First-principles data

Q: What does r2SCAN+rVV10 give for the reaction CH3* → CH2* + H* (decomposition of an adsorbed fragment; the group's H moves to a surface P atom that is three or more bonds from its site, and its C atom bonds to a surface In atom that is two bonds from its site) at two bonded surface atoms (In-CH3 and P-H) on otherwise clean InP(110) (1.47 nm² cell)?
A: The new H-P bond length in the product is 1.41 Å and the new C-In bond length in the product is 2.27 Å.